Calculated properties

## TaAgCaS4 (No. 63), T/K = 300
r2SCAN+rVV10 results
grain-interior phonon thermal conductivity parallel to a at 100 nm grain size: 0.67 W/(m K)
lattice thermal conductivity along the b axis within a single 100 nm grain: 0.65 W/(m K)
lattice thermal conductivity κ_L of an individual 100 nm crystallite along the c axis: 1.2 W/(m K)